orthorhombic ScDySe3 (Pnma), (111) surface plane by r²SCAN+rVV10 → γ_surf 0.89 J/m^2
tetragonal IrRh2Fe2LiO8 (P43212), (101) surface plane by r²SCAN+U → γ_surf 1.60 J/m^2
GeSi7O16 (P3121), (0001) surface by r2SCAN (remark: perhaps lowered by a distortion) → γ_surf 2.40 J/m^2
CdBe2Te3 (P42/mnm), (201) surface by r²SCAN+rVV10 → γ_surf 0.36 J/m^2
orthorhombic GeIrSe (Pca21), (010) surface plane by r²SCAN+rVV10 → γ_surf 0.61 J/m^2
cubic PbCa6N2Se (Fm-3m), (110) surface plane by r2SCAN → γ_surf 0.90 J/m^2
Se2O5 (P21/c), (101) surface by r²SCAN+rVV10 → γ_surf 0.18 J/m^2
orthorhombic CuHfSi (Pnma), (210) surface plane by PBEsol → γ_surf 1.98 J/m^2
tetragonal Ta3O2 (P4/mmm), (111) surface plane by r2SCAN → γ_surf 1.95 J/m^2
cubic RePb2NaO6 (Pa-3), (100) surface plane by r2SCAN (remark: perhaps lowered by a distortion) → γ_surf 0.40 J/m^2
rhombohedral PbTlF3 (R3m), (11-23) surface plane by r²SCAN+rVV10 (remark: perhaps lowered by a distortion) → γ_surf 0.32 J/m^2
cubic AlFe4CuS8 (F-43m), (310) surface plane by r2SCAN → γ_surf 0.49 J/m^2
tetragonal CuLa3N3 (P4/mmm), (210) surface plane by r2SCAN → γ_surf 1.00 J/m^2
C15 Mg2La (Fd-3m), (100) surface plane by r2SCAN → γ_surf 0.91 J/m^2
tetragonal Rb4O (I4/mmm), (101) surface plane by r²SCAN+rVV10 → γ_surf 0.14 J/m^2
orthorhombic CoZnS2 (Pmc21), (120) surface plane by r2SCAN → γ_surf 0.63 J/m^2